{"compound": "Cl-covered Si(001)-2×1, strained by +1.5% in its plane", "system": "reaction SiH4(g) + Cl* → H* + SiH3Cl(g) (exchange with a surface group; the two bonds swap partners) at a surface Si atom, 2.44 nm² cell", "method": "transition-state theory on rev-vdW-DF2//r2SCAN+rVV10", "remark": "not checked against measurements", "log10 of the gas-surface reaction rate in s⁻¹ per free site at a reactant gas pressure of 1 Torr and 400 °C": -7.4, "log10 of the gas-surface reaction rate in s⁻¹ per free site at a reactant gas pressure of 1 Torr and 600 °C": -4.9, "log10 of the gas-surface reaction rate in s⁻¹ per free site at a reactant gas pressure of 1 Torr and 800 °C": -3.4, "log10 of the gas-surface reaction rate in s⁻¹ per free site at a reactant gas pressure of 1 Torr and 1000 °C": -2.3}
{"compound": "α-cristobalite SiO2(101) with 4.9 F per nm²", "system": "etch step (*O)2SiF2 + CHF3(g) → (*O)SiF3 + *OCHF2 (CHF3 breaking the Si-O back bond; once the site has reacted with 1 HF), 1.63 nm² cell", "method": "transition-state theory on rev-vdW-DF2//r2SCAN+rVV10", "remark": "r2SCAN+rVV10 missed its lab check on barriers", "log₁₀[r(1 Torr, 25 °C)/s⁻¹] for reaction from the gas phase (r per free site)": -38.9, "log₁₀[r(1 Torr, 250 °C)/s⁻¹] for reaction from the gas phase (r per free site)": -21.6, "log₁₀[r(1 Torr, 600 °C)/s⁻¹] for reaction from the gas phase (r per free site)": -12.2, "log10 of the rate constant in s⁻¹ for reaction from the adsorbed state at 25 °C": -31.2, "log10 of the rate constant in s⁻¹ for reaction from the adsorbed state at 250 °C": -12.8}